Simulation summary

DFT (PBEsol) gives MgCd2SeTe2 (Cm) a softest optical mode frequency at q = 0 (negative if unstable) of 37.83 cm-1.
DFT (PBEsol) predicts that BaMgBiCl (P4/nmm) (at 1 GPa) has an average volume per atom of 34.1 Å³/atom.
DFT (PBEsol) gives tetragonal ZrO$_2$ (-2% uniaxial strain along [110]) a softest optical mode frequency at q = 0 (negative if unstable) of 126.4 cm-1, a one-third of the trace of the high-frequency dielectric tensor of 5.588 and an isotropically averaged refractive index n(λ → ∞) of 2.364. Measurements on ZrO2 (tetragonal, P42/nmc) find a refractive index of 2.05 (film, visible region, approximate). Measurements on unstrained ZrO2 (tetragonal, P42/nmc) find an electronic permittivity of 4.9 (average over directions).
DFT (PBE) predicts that Hf$_2$SnSiO$_8$ (I$\bar{4}$m2) (+2.4% uniaxial strain along [110], other dimensions held) has a calculated E$_{gap}$ of 3.23 eV.